Calculated properties

With PBE+U, we obtain for BaHoVO4 (Aem2) a heat of formation of -3.2 eV/atom.
Calculations on orthorhombic La$_{2}$OSe$_{2}$ (Pnma) with MACE-MPA-0+D3(BJ) (machine-learned potential) yield a heat of formation of -2.7 eV/atom.
With DFT (PBE), we obtain for rhombohedral Hg$_{7}$Se$_{2}$Te$_{5}$ (R3m) a heat of formation of -0.2 eV/atom.
Calculations on orthorhombic TlYGe (Cmcm) with SCAN (remark: doubtful: it includes the strain energy of another functional's geometry) yield a heat of formation of -0.5 eV/atom.
With DFT (PBE), we obtain for trigonal HfMgCu$_{2}$Se$_{4}$ (P-3m1) (remark: doubtful: it includes the strain energy of another functional's geometry) a heat of formation of -0.6 eV/atom.
With DFT-LDA, we obtain for Li2NaAs (Fm-3m) a heat of formation of -0.7 eV/atom.
Calculations on orthorhombic Sn$_{2}$ZrBa$_{3}$O$_{9}$ (Cmmm) with DFT (PBEsol) yield a heat of formation of -2.7 eV/atom.
With DFT-LDA, we obtain for tetragonal CoSrNO$_{2}$ (P4/mmm) (remark: doubtful: it includes the strain energy of another functional's geometry) a heat of formation of -1.6 eV/atom.